{"formula": "MoP", "sg": "P-6m2", "case": "N trapped at a vacancy of P, N next to 6 Mo", "xc": "r2SCAN", "shortest N-Mo interatomic distance [Å]": 2.30, "distance from N to the nearest ideal P lattice site (vacant) [Å]": 0.07}